Calculated properties

With r2SCAN, we obtain for BaSrMg4N4 in P-3m1, no. 164 a formation energy of -0.8 eV per atom.
With r2SCAN, we obtain for Zr2NbReC4 in P6_3/mmc, no. 194 a formation energy of -0.6 eV per atom.
With r2SCAN, we obtain for ZrPtBe in Pnma, no. 62 a formation energy of -0.9 eV per atom.
With r2SCAN, we obtain for Y3MnNi8 in R3m a formation energy of -0.3 eV per atom.
Calculations on ThZrTe6 in Pm, no. 6 with r²SCAN+D4 yield a formation energy of -1.0 eV per atom.
Calculations on chalcopyrite BeGeN2 with r²SCAN+rVV10 yield a formation energy of -0.8 eV per atom.
With r2SCAN, we obtain for PtZn4 in I4/m, no. 87 a formation energy of -0.3 eV per atom.
With r2SCAN, we obtain for CaTaB4 in P6/mmm, no. 191 a formation energy of -0.6 eV per atom.
Calculations on Zr3TiNb4O12N4 in P1 with HSE06 yield a formation energy of -2.6 eV per atom.
Calculations on BaPbTi2O6 in I4mm with r²SCANh yield a formation energy of -3.0 eV per atom.
Calculations on HfTaAl6 in I4mm, no. 107 with r2SCAN yield a formation energy of -0.4 eV per atom.
Calculations on Mg2AlVN4 in I-4, no. 82 with r²SCAN+rVV10 yield a formation energy of -1.3 eV per atom.